r2SCAN gives an O atom (bonded to 3 In and 1 Ga; 3.04 Å from the defect) at an O vacancy holding one H (charge -1; as H on metal; the missing O was bonded to 1 In, 1 Ga and 1 Zn; nearest metals In at 1.7 Å, Zn at 1.8 Å, Ga at 2.3 Å, In at 3.7 Å and In at 4.2 Å) in low-density amorphous structure of InGaZnO4 at 4.75 grams per cubic centimetre (remark: such values missed their lab check; a learned potential made the glass; metals trap two of the electrons, and in HSE06 such forms are almost never as stable as charge +1) a C_Q(¹⁷O) of -2.72 MHz and an electric-field-gradient (EFG) asymmetry η of 0.71.